crystal & space group & system & method & remark & result & measured \\
\hline
Rb2NaNbOF5 & I4mm & neutral vacancy on the F sublattice (4-fold site), 30-atom cell, from the pure elements & WC & doubtful: it includes the strain energy of another functional's geometry & defect formation energy 6.21 eV & - \\
Co2Ni2Cu(10-10) & P-3m1 & 6.4 Å film & optPBE-vdW & - & density of states within about 0.2 eV of the Fermi level 1.194 states/eV per atom; spin polarisation near the Fermi level -72.39 %; largest spin moment on one atom 1.880 μB & - \\
ZrAg4 & C2/m & - & r2SCAN meta-GGA & - & bulk modulus 108 GPa & - \\
D024 TiPd3 & - & In replacing Pd (site 2 of 2), 1 in 36 & r2SCAN+SOC & doubtful: it includes the strain energy of another functional's geometry & substitution energy 0.73 eV & - \\
Au2GeBi2(010) & P-1 & 12.0 Å film & r2SCAN meta-GGA & - & density of states within about 0.2 eV of the Fermi level 0.400 states/eV per atom & - \\
TaRh2Ga(110) & P4/mmm & 6.1 Å film & vdW-DF2 & - & work function 4.76 eV & - \\
PdRhRu12 & P2/m & - & DFT-LDA & doubtful: it includes the strain energy of another functional's geometry & energy of mixing from PdRu6 and RhRu6 in the R-3m structure 7.374 meV/atom & - \\
HC2N3 & Cmc21 & (110) surface, 11.6 Å film & HSE12s & - & theoretical band gap 4.63 eV & - \\
Ca2GaAl2 & C2/m & Zn replacing Ga, 1 in 6 & DFT (PBEsol) & - & density of states within about 0.4 eV of the Fermi level 0.500 states/eV per atom & - \\
Nb5Ga3 & - & (101)-oriented film, about 11 Å thick, with Hf for the outermost Nb & DFT (PBEsol) & - & work function 3.85 eV & - \\
CaMgAuIn & - & (110)-oriented film, about 12 Å thick (on the ordered crystal's own axes), with Al for the outermost In & HSE12s & - & density of states within about 0.2 eV of the Fermi level 0.430 states/eV per atom & - \\
CuAl2-type Ta2Ni & I4/mcm & Au replacing Ni, 1 in 8 & SG4 & - & density of states within about 0.4 eV of the Fermi level 0.895 states/eV per atom & - \\
Pb2GeBr6 & P-31m & isolated sheet, 1 layer & r2SCAN+rVV10 & - & mean electron mass 0.32 electron masses & - \\
LiVTiSe4 & Cm & (010) surface, 6.9 Å film & HSE06 hybrid DFT & - & ionization potential 6.01 eV & - \\
Rh2ZnIn5 & P4_2/m & neutral vacancy on the In sublattice (2-fold site), 32-atom cell, from the pure elements & r2SCAN+SOC & doubtful: it includes the strain energy of another functional's geometry & defect formation energy 1.35 eV & - \\
CoTe2 & C2/m & - & MS-PBEl & doubtful: it includes the strain energy of another functional's geometry & energy of formation -0.27 eV per atom & CoTe2 (Pnnm): formation enthalpy -19.5 kcal/mol (measured at 603-723 K, corrected to 298 K with estimated heat capacity change, emf cell) \\